DFT results

According to PBEsol, a (010)-oriented AuAlS3 surface (space group Cc, No. 9) (d_slab = 22.5 Å) has an electron affinity (EA) of 5.76 eV.

At the r2SCAN0+D4 level, a (0001) slab of low quartz (silicon(IV) oxide) (d_slab = 5.4 Å) shows an electron affinity (EA) of 3.71 eV. When SiO2 (amorphous) is measured, the electron affinity is 0.9 eV (298 K).

At the PBE level, the (100) surface of Mg3F2Br4 (space group I4/mmm) (15.7 Å film) shows an electron affinity (EA) of 3.85 eV.

According to HSE06, substitutional S on the Te site (next to 2 Hf and 1 Te) in a sheet of hafnium pentatelluride (dopant: S, 3.33%) (remark: doubtful: the k-points may have missed a band edge, or a crossing of bands) has an electron affinity (EA) of 4.34 eV.

According to PBE+D4, a sheet of GaS (space group R-3m) (3 layers) has an electron affinity (EA) of 3.99 eV.

At the HSE06@PBE level, a (110)-oriented LiAsSe2 surface (space group C2/m, No. 12) (d_slab = 10.8 Å) (remark: doubtful: the cells may differ in a second way, such as a distortion that only some of them made, so their differences needn't come from the stated change) shows an electron affinity (EA) of 4.59 eV.

According to HSE06, a 2D sheet of InSbSe3 (space group R3m, No. 160) (number of layers: 1) (remark: doubtful) has an electron affinity (EA) of 4.37 eV.

According to revPBE, a (11-20)-oriented Zn2PI surface (space group R3m, No. 160) (d_slab = 6.0 Å) has an electron affinity (EA) of 3.29 eV.

At the PBE+D3(BJ) level, a film, in (11-20) orientation, of lithium gallium disulfide (~8 Å thick, indexed on the ordered crystal's axes, outermost S replaced by Te) shows an electron affinity (EA) of 4.04 eV.

At the PBEsol level, a (001)-oriented Sc2InN3 surface (space group Immm, No. 71) (d_slab = 19.2 Å) shows an electron affinity (EA) of 3.30 eV.

At the PBE level, the (11-20) surface of ZnHgSeTe (space group R3m) (6.6 Å film) shows an electron affinity (EA) of 4.20 eV.

At the PBEsol level, a (100)-oriented cesium strontium bromide surface (space group Pnma, No. 62) (d_slab = 8.4 Å) shows an electron affinity (EA) of 2.36 eV.